Compound  Symmetry  Theory  400–700 nm absorption cross section per volume of a sphere in water in the small-particle limit [μm²/μm³]  700–1350 nm absorption cross section per volume of a sphere in water in the small-particle limit [μm²/μm³]
Au<sub>5</sub>Zn  C2/m, #12  r²SCAN  30  1.2
Ba<sub>3</sub>AgGa<sub>4</sub>  Pmmn, #59  r²SCAN  18  5.1
BaSrPd  P3m1, #156  r²SCAN+rVV10  36  9.6
ScPtCuSn  F-43m, #216  r²SCAN  18  2.4
Sc<sub>2</sub>PdIn  P4/mmm, #123  r²SCAN  20  7.3
VFeRh<sub>4</sub>Zn<sub>2</sub>  P4/mmm, #123  r²SCAN  7.7  2.6
CaLa2Cu2Zn2Si4  Immm  r²SCAN  13  5.4
Mg<sub>3</sub>Rh<sub>4</sub>Sn  P4/mmm, #123  r²SCAN  21  6.8
TiNbIn  C2/m  r²SCAN  11  5.0
HfNbMo<sub>6</sub>  Amm2, #38  r²SCAN  11  3.6
TaPt<sub>2</sub>Cu  Pmmn, #59  r²SCAN  9.8  4.0
La2CuCdAs2O2  P-4m2  r²SCAN  2.4  11